| Formula | Symmetry | System | Functional | Remark | Result | lab value |
|---|---|---|---|---|---|---|
| cubic Ir$_{2}$MnSn | Fm$\bar{3}$m, no. 225 | - | r2SCAN meta-GGA | - | ρ$_{calc}$ 14.92 g cm⁻³; cohesive energy E$_{c}$ 5.49 eV/atom | - |
| orthorhombic LaRhSn$_{2}$ | Cmcm, no. 63 | - | r2SCAN meta-GGA | - | volume 24.9 Å³/atom | - |
| monoclinic Li$_{3}$TlO$_{2}$ | C2, no. 5 | - | r²SCANh | - | calculated smallest direct gap 2.33 eV; ρ$_{calc}$ 5.97 g cm⁻³; E$_{hull}$ (compound itself excluded from the hull) 21 meV atom⁻¹ | - |
| cubic CeNi$_{4}$Sn | F$\bar{4}$3m, no. 216 | - | r2SCAN meta-GGA | - | calculated band gap 0.00 eV | - |
| cubic KIr$_{4}$O$_{8}$ | F$\bar{4}$3m, no. 216 | - | DFT (PBEsol) | - | magnetization M 0.04 μB per atom | - |
| monoclinic manganese(III) fluoride (MnF$_{3}$) | C2/m, no. 12 | - | r²SCAN+U | - | E$_{form}$ -2.69 eV/atom | MnF3 (C2/c): formation enthalpy = -1071.1 kJ/mol (298 K) |
| cubic magnesium iron hydride (Mg$_{2}$FeH$_{6}$) | Fm$\bar{3}$m, no. 225 | - | DFT (PBEsol) | - | E$_{form}$ -0.38 eV/atom | formation enthalpy = -0.2674 eV/atom |
| hexagonal TaVH$_{2}$Se$_{4}$ | P$\bar{6}$m2, no. 187 | - | HSE06 hybrid DFT | - | calculated smallest direct gap 2.38 eV | - |
| triclinic Al$_{2}$Si$_{4}$O$_{11}$ | P1, no. 1 | - | DD-r²SCANH | - | DD-r²SCANH direct–fundamental gap difference E$_{g}$,dir − E$_{g}$ 0.00 eV | - |
| Tl3MnCl5 | P63/mcm | - | r²SCAN+U | - | largest local moment 4.53 Bohr magnetons; saturation magnetisation μ_0M_s 0.00 T; ferromagnetic stabilization energy relative to the lowest competing magnetic order -3 meV per magnetic atom | - |
| tetragonal CsICl$_{4}$ | I4/mcm, no. 140 | - | DFT (PBE) | - | calculated smallest direct gap 2.40 eV | - |
| orthorhombic TaRe$_{2}$B | Cmcm, no. 63 | - | DFT (PBE) | - | volume 13.2 Å³/atom | - |
| hexagonal LiYb$_{2}$ZnIn$_{2}$ | P$\bar{6}$m2, no. 187 | - | r2SCAN meta-GGA | - | E$_{form}$ -0.42 eV/atom | - |
| tetragonal Ta$_{2}$WRuOs$_{4}$B$_{2}$ | P4/mbm, no. 127 | - | DFT (PBE) | - | magnetization M 0.00 μB per atom | - |
| trigonal Zr$_{3}$O$_{5}$(SeO$_{4}$) | P$\bar{3}$, no. 147 | - | r²SCAN+rVV10 | - | magnetization M 0.00 μB per atom | - |
| monoclinic Ba$_{2}$FeO$_{4}$ | P2$_{1}$/c, no. 14 | - | r²SCAN+U | - | E$_{form}$ -2.41 eV/atom | - |
| rhombohedral Li$_{4}$Bi$_{4}$Cu$_{2}$S$_{9}$ | R$\bar{3}$m, no. 166 | - | r²SCAN+D4 | - | volume 20.6 Å³/atom | - |
| tetragonal Zn$_{2}$TiSe$_{4}$ | I$\bar{4}$2m, no. 121 | - | HSE06+D3 | - | volume 24.2 Å³/atom | - |
| ThIrBr | P-3m1 | - | r²SCAN+rVV10 | - | ρ$_{calc}$ 10.03 g cm⁻³; E$_{hull}$ (compound itself excluded from the hull) 66 meV atom⁻¹; cohesive energy E$_{c}$ 6.47 eV/atom | - |
| rhombohedral Li$_{6}$Dy$_{4}$S$_{9}$ | R3m, no. 160 | - | r2SCAN meta-GGA | - | E$_{form}$ -2.00 eV/atom | - |
| monoclinic CaFe$_{3}$O$_{6}$ | C2/c, no. 15 | - | r2SCAN meta-GGA | - | E$_{form}$ -1.93 eV/atom | - |
| tetragonal potassium hexafluorocobaltate(III) (K$_{3}$CoF$_{6}$) | I4/m, no. 87 | - | r²SCAN+U | the magnetic order is undecided | magnetization M 0.00 μB per atom | - |
| tetragonal Th$_{2}$Pd$_{2}$Sn | P4/mbm, no. 127 | - | r2SCAN meta-GGA | - | volume 24.0 Å³/atom | - |
| rhombohedral NiMnAl$_{2}$O$_{6}$ | R$\bar{3}$, no. 148 | - | r²SCAN+U | - | shear modulus of elasticity 129.8 GPa; E 327 GPa | - |
| cubic V$_{4}$Ru$_{3}$Ge | Im$\bar{3}$m, no. 229 | no spin | r2SCAN meta-GGA | - | ρ$_{calc}$ 8.94 g cm⁻³; cohesive energy E$_{c}$ 5.34 eV/atom; electronic density of states at the Fermi level N(E$_{F}$) 1.48 per eV per atom | - |
| tetragonal CsSc(SH)$_{4}$ | I$\bar{4}$, no. 82 | - | r²SCAN+rVV10 | - | magnetization M 0.00 μB per atom | - |
| Cs5V2Cl9 | F222 | - | r²SCAN+rVV10 | - | largest local moment 2.35 Bohr magnetons; saturation magnetisation μ_0M_s 0.00 T; ferromagnetic stabilization energy relative to the lowest competing magnetic order -194 meV per magnetic atom | - |
| monoclinic Na$_{2}$Ni$_{2}$O$_{4}$I | C2/m, no. 12 | - | r2SCAN meta-GGA | - | volume 14.8 Å³/atom | - |
| monoclinic potassium metavanadate (KVO$_{3}$) | C2/m, no. 12 | - | r²SCAN+U | - | E$_{form}$ -2.39 eV/atom | KVO3 (orthorhombic, Pbcm): formation enthalpy = -1170 kJ/mol, or -2.425 eV/atom |
| Na4Cu4Se3S | P4mm | - | r2SCAN meta-GGA | - | r2SCAN electronic dielectric constant 6.81 | - |
| monoclinic molybdenum disulfide (MoS$_{2}$) | Cm, no. 8 | - | DFT (PBE) | - | ρ$_{calc}$ 4.12 g cm⁻³; E$_{hull}$ (compound itself excluded from the hull) 109 meV atom⁻¹; cohesive energy E$_{c}$ 4.93 eV/atom | MoS2 (2H, P63/mmc): density = 4.9 g/cm³; MoS2 (P63/mmc): cohesive energy = 5.18 eV per atom |
| monoclinic BeClF | Cc, no. 9 | - | DD-r²SCANH | - | DD-r²SCANH direct–fundamental gap difference E$_{g}$,dir − E$_{g}$ 0.41 eV | - |